First-principles data

With AM05, we obtain for P substituting for S (site 3 of 3) in Cd6S5Se (space group P2/m) (1 in 10) (remark: doubtful: it includes the strain energy of another functional's geometry) a substitutional energy of 1.83 eV. Calculations on the Ni3Rh (0001) surface (space group P63/mmc) (film 8.2 angstroms in thickness) with SevenNet-l3i5 (machine-learned potential) yield a γ_surf of 1.92 J/m^2. Calculations on the indium (001) surface (space group P4132) (film 4.0 angstroms in thickness) with r2SCAN yield a γ_surf of 0.42 J/m^2. In the lab, In (I4/mmm) shows a mean surface energy of 0.63 J/m² (generally measured just below melting point). With PBEsol, we obtain for AgCu2Ti3S8 (space group R-3m) an enthalpy of formation of -0.94 eV atom⁻¹.